Calculated properties

Task: estimate the PBEsol+DMFT result for PtCo₂PdNi₄ (Pmmm, No. 47) (-0.5% uniaxial strain along [100]).
Answer: largest lasting magnetic moment of any d shell in the paramagnetic regime 1.502 μB, largest instantaneous d-shell moment m_inst 1.846 μB and quasiparticle mass enhancement 3.144